First-principles data

Calculations on MoOCl$_{4}$* dissociation to MoCl$_{4}$* + O* at the (111) surface of molybdenum with harmonic transition-state theory on RPBE//rev-vdW-DF2 (remark: it probably has a faster way to split; only an estimate, as no saddle converged; a reactant or product has no intact minimum) yield a log10 of the backward rate constant in site⁻¹ s⁻¹ at 300 °C and unit coverages of 9.0.

Calculations on the reaction NH3* + O* → NH2* + OH* on Co/Si-terminated CoSi(100) with harmonic transition-state theory on RPBE//rev-vdW-DF2 yield a log10 of the backward rate constant in site⁻¹ s⁻¹ at 300 °C and unit coverages of 5.6.

With harmonic transition-state theory on r2SCAN+rVV10//rev-vdW-DF2, we obtain for the surface reaction CH$_{3}$OH* + F* ⟶ CH$_{3}$O* + HF* on the Rh(111) slab (remark: the same calculation in rev-vdW-DF2 missed its lab check on barriers; the slab's lower magnetic state isn't used) a log10 of the backward rate constant in site⁻¹ s⁻¹ at 300 °C and unit coverages of 11.9.

With harmonic transition-state theory on optB88-vdW//rev-vdW-DF2, we obtain for Al(CH$_{2}$CHCH$_{2}$)(CH$_{3}$)$_{2}$(ads) → Al(CH$_{2}$CHCH$_{2}$)(CH$_{3}$)(ads) + CH$_{3}$(ads) on mixed-terminated (Al/Co) CoAl(110) (remark: the same calculation in rev-vdW-DF2 missed its lab check on barriers; the path may not begin at the reactant's pose) a log10 of the backward rate constant in site⁻¹ s⁻¹ at 300 °C and unit coverages of 6.1 and a log₁₀ of the surface reaction probability per collision from the gas phase at 300 °C of 0.0.

With harmonic transition-state theory on RPBE//rev-vdW-DF2, we obtain for the surface reaction SiCl$_{4}$_ads → SiCl$_{3}$_ads + Cl_ads on NiSi(010) terminated by both Ni and Si atoms (axis convention b < a < c) a log10 of the backward rate constant in site⁻¹ s⁻¹ at 300 °C and unit coverages of -2.0 and a log₁₀ of the surface reaction probability per collision from the gas phase at 300 °C of -13.4.

With harmonic transition-state theory on r2SCAN+rVV10//rev-vdW-DF2, we obtain for the dissociation step *Ru(PF$_{2}$)$_{2}$(PF$_{3}$)$_{2}$ → *Ru(PF$_{2}$)$_{2}$(PF$_{3}$) + *PF$_{3}$ on the (0001) facet of Ru (remark: the same calculation in rev-vdW-DF2 missed its lab check on barriers; a ligand is bound by another atom than usual) a log10 of the backward rate constant in site⁻¹ s⁻¹ at 300 °C and unit coverages of 2.7.

With harmonic transition-state theory on RPBE//rev-vdW-DF2, we obtain for MoO(NH$_{3}$)Cl$_{3}$* → MoOCl$_{3}$* + NH$_{3}$* on the Mo/N-terminated β-Mo$_{2}$N(001) surface (remark: the program warned about an electronic state; a lower minimum than the products' lies just after the saddle; only an estimate, as no saddle converged) a log10 of the backward rate constant in site⁻¹ s⁻¹ at 300 °C and unit coverages of 7.3.

Calculations on the reaction Al(CH3)3Cl* + TiCpCl2* → Ti(CH3)CpCl2* + Al(CH3)2Cl* on Al-terminated Al3Ti(110) with harmonic transition-state theory on optB88-vdW//rev-vdW-DF2 (remark: the same calculation in rev-vdW-DF2 missed its lab check on barriers; an adsorbate has partly split; only an estimate, as no saddle converged) yield a log10 of the backward rate constant in site⁻¹ s⁻¹ at 300 °C and unit coverages of 6.0.

With harmonic transition-state theory on RPBE//rev-vdW-DF2, we obtain for SiHCl$_{3}$* → SiCl$_{3}$* + H* on Si-terminated C54-TiSi$_{2}$(111) (8.8 preadsorbed Si/nm²) (slab cell with a surface area of 1.36 nm²) a log10 of the backward rate constant in site⁻¹ s⁻¹ at 300 °C and unit coverages of -1.4 and a log₁₀ of the surface reaction probability per collision from the gas phase at 300 °C of -16.0.

With harmonic transition-state theory on RPBE//rev-vdW-DF2, we obtain for the reaction Al(N(CH3)2)2* + RuCl2(CO)3* → Al(N(CH3)2)2Cl* + RuCl(CO)3* on Al-terminated RuAl(100) (remark: close to its periodic image, so may depend on the cell's size; a lower path, on which other bonds change too, may exist) a log10 of the backward rate constant in site⁻¹ s⁻¹ at 300 °C and unit coverages of 2.5.

With harmonic transition-state theory on r2SCAN+rVV10//rev-vdW-DF2, we obtain for B–N bond scission of BN* to B* + N* over the Si termination of TaSi$_{2}$(10$\bar{1}$2) (remark: the same calculation in rev-vdW-DF2 missed its lab check on barriers; the surface itself rearranges) a log10 of the backward rate constant in site⁻¹ s⁻¹ at 300 °C and unit coverages of 4.0.

Calculations on the dissociation of adsorbed SiO into adsorbed O and Si on Al/Ir-terminated IrAl(110) with harmonic transition-state theory on optB88-vdW//rev-vdW-DF2 (remark: the same calculation in rev-vdW-DF2 missed its lab check on barriers; only an estimate, as no saddle converged) yield a log10 of the backward rate constant in site⁻¹ s⁻¹ at 300 °C and unit coverages of 11.1 and a log₁₀ of the surface reaction probability per collision from the gas phase at 300 °C of 0.0.

Calculations on the reaction CO* → C* + O* on Al-terminated θ-CuAl2(001) precovered with 10.9 O per nm² (slab cell with a surface area of 1.46 nm²) with harmonic transition-state theory on optB88-vdW//rev-vdW-DF2 (remark: the same calculation in rev-vdW-DF2 missed its lab check on clean surfaces' barriers; the surface itself rearranges; the layer rearranges into a higher form than its reference, and a lower one may exist; the layer has a lower arrangement that the search missed; the saddle has no imaginary mode on a rigid slab; may include a further rebuilding of the surface; the saddle is mainly another motion than the bond's breaking) yield a log10 of the backward rate constant in site⁻¹ s⁻¹ at 300 °C and unit coverages of -18.7.

With harmonic transition-state theory on optB88-vdW//rev-vdW-DF2, we obtain for the MoSi$_{2}$(10$\bar{1}$1) surface reaction SiH$_{2}$Cl* → SiHCl* + H* (hexagonal crystal structure, Si-terminated slab) (remark: the same calculation in rev-vdW-DF2 missed its lab check on barriers; no saddle, as the path falls straight to the products) a log10 of the backward rate constant in site⁻¹ s⁻¹ at 300 °C and unit coverages of 7.3.

Calculations on the reaction AlClI* → AlCl* + I* on Al/Rh-terminated RhAl(110) with harmonic transition-state theory on optB88-vdW//rev-vdW-DF2 (remark: the same calculation in rev-vdW-DF2 missed its lab check on barriers; DFT didn't follow the whole path) yield a log10 of the backward rate constant in site⁻¹ s⁻¹ at 300 °C and unit coverages of 6.8.

With harmonic transition-state theory on RPBE//rev-vdW-DF2, we obtain for the dissociation step *Al(CH$_{3}$)$_{3}$ → *Al(CH$_{3}$)$_{2}$ + *CH$_{3}$ on the (111) facet of Cu (remark: only an estimate, as no saddle converged) a log10 of the backward rate constant in site⁻¹ s⁻¹ at 300 °C and unit coverages of 10.9 and a log₁₀ of the surface reaction probability per collision from the gas phase at 300 °C of -8.3.